Calculated properties

Q: What does r²SCAN give for Mo2Mn4Zn4GaAl2B2 (Cmmm)?
A: The density is 6.91 g/cm³, the energy above competing phases is 62 meV/atom, the cohesive energy is 3.73 eV/atom and the states at Fermi level is 0.31 per eV per atom.

Task: estimate the r²SCAN result for Co$_{2}$Pd$_{14}$S$_{7}$ (P-43m, cubic).
Answer: shear modulus 41 GPa and Young's modulus 111 GPa

Task: estimate the HSE06 result for Lu$_{2}$RuO$_{6}$ (C2/c, monoclinic).
Answer: net magnetic moment 0.00 μB/atom

Task: estimate the r²SCAN result for Mg$_{3}$TiO$_{5}$ (R-3m, rhombohedral).
Answer: density 3.60 g/cm³ and energy above competing phases 10 meV/atom

Q: What does r²SCAN give for ThCr2Si2-type SrCo2P2 (I4/mmm)?
A: The density is 5.39 g/cm³, the energy above competing phases is -72 meV/atom, the cohesive energy is 4.45 eV/atom and the states at Fermi level is 0.47 per eV per atom.

Task: estimate the PBEsol result for hexagonal rhodium monoboride.
Answer: density 9.48 g/cm³, energy above competing phases -76 meV/atom and states at Fermi level 0.14 per eV per atom

Task: estimate the a photovoltaic cell's simulation (drift-diffusion from r²SCAN and HSE06, with an input set by hand) result for MgZn$_{2}$Se$_{3}$ (Imm2, orthorhombic) (light: 450, lifetime: 1, gap: HSE06, bands: semilocal, shift: -0.1) (remark: with an input set by hand).
Answer: cell efficiency under the laser at 450 nm 64.0 %, open-circuit voltage under the laser at 450 nm 2.09 V, short-circuit current per watt under the laser at 450 nm 359 mA/W and fill factor under the laser at 450 nm 85 %

Task: estimate the r²SCAN result for Mg$_{11}$Ni$_{2}$Mn$_{7}$Ge$_{10}$O$_{40}$ (R-3m, rhombohedral).
Answer: volume 10.4 Å³/atom